Calculated properties

[HSE06 on r²SCAN geometries] amorphous oxide with a metal composition of In:Ga:Zn = 4:1:1, O atom (bonded to 2 In, 1 Ga and 1 Zn; to 2 In and 1 Zn without the defect; 2.61 Å from the defect) at interstitial H (charge -1; as H on metal; nearest metals Zn at 1.7 Å, In at 1.8 Å, Ga at 2.8 Å, In at 3.3 Å and In at 3.4 Å) (remark: such values missed their lab check; a learned potential made the glass; usually not the lowest form at this charge): quadrupole coupling C_Q of ¹⁷O = 1.12 MHz
[PW6B95-D3(BJ)//ωB97X-D3(BJ)] homogeneous gas reaction in which MoO2Cl2 and GeH4 swap ligands to yield MoH(O)2Cl and GeH3Cl (remark: not checked against measurements): reaction enthalpy at 298 K = 63.6 kJ/mol
[HSE06 on r²SCAN geometries] amorphous oxide of In and Ga in the atomic ratio 1:5, Ga atom (neighbours O at 1.84, 1.85 and 1.97 Å; nearest metal In at 2.99 Å; 2.13 Å from the defect) with the most spin in its sphere at an O vacancy with one H 3.1 Å away (charge 0; as a hydroxyl; the missing O was bonded to 1 In and 2 Ga; the metals nearest to the vacant site are Ga at 1.5 Å, Ga at 1.5 Å, Ga at 3.0 Å, In at 3.0 Å and In at 3.4 Å) (remark: a learned potential made the glass; this form is never the stable one in HSE06): net s spin on the atom (in its PAW sphere) = 0.201 electrons, net p spin on the atom (in its PAW sphere) = 0.148 electrons, net d spin on the atom (in its PAW sphere) = 0.000 electrons
[RPBE//rev-vdW-DF2] CH3CH(CH3)OH(ads) → CH3CH(CH3)O(ads) + H(ads) on Me-amd-precovered (2.5 nm⁻²) Ir(111), 1.61 nm² cell, Me-amd: N,N'-dimethylacetamidinate (remark: the reactant is unbound in this method, so this means little): activation barrier from the adsorbed reactant = 1.09 eV
[r²SCAN] AlMo3 (Pm-3n), Zr diffusion by exchange with a vacancy, on Mo's site, paired with a vacancy of Mo: Bader charge of Zr (at the transition state) = 1.07 e, magnetic moment of Zr (at the transition state) = 0 μB, relaxation volume (at the transition state) = 5.9 Å³, shortest Zr-Mo distance (at the transition state) = 2.54 Å, shortest Zr-Al distance (at the transition state) = 2.77 Å
[HSE06] zinc-blende gallium(III) phosphide (F-43m), (Si(Ga) + V(Ga)) complex, charge +1, spin 3/2, about Cs symmetry, nucleus: P with 3 Ga at 2.35 to 2.36 Å, with the most spin (remark: the ground state is unsure; the isotropic part lacks core polarization): isotropic ³¹P hyperfine coupling a = 107 MHz, axial ³¹P hyperfine coupling b (A∥ = a + 2b) = 73.9 MHz
[HSE06] o-hafnium dioxide (Pca21), (Si(Hf) + Ti(Hf)) complex, charge -3, spin 3/2, about C1 symmetry, nucleus: O with 1 Si at 1.67 Å, 1 Hf at 2.11 Å and 1 Ti at 2.20 Å, 2.2 Å from the atom with the most spin (remark: a state with opposed spins is lower; the ground state is unsure; the electron may be partly the host's own; the sign means little, as η is near 1): quadrupole coupling eQVzz/h of ¹⁷O = -2.95 MHz, field-gradient asymmetry η = 0.93
[r²SCAN] niobium metal (Im-3m), V(Nb)-mediated Ti(Nb) diffusion, path: the lowest for long-range travel (remark: a rival form or path lies close; an unconfirmed saddle; the same calculation in PBEsol missed its lab check): lowest principal value of the saddle's elastic dipole less the ground state's orientation average (positive if it expands the crystal) = -5.9 eV, middle principal value of the saddle's elastic dipole less the ground state's orientation average (positive if it expands the crystal) = 1.9 eV, highest principal value of the saddle's elastic dipole less the ground state's orientation average (positive if it expands the crystal) = 2.1 eV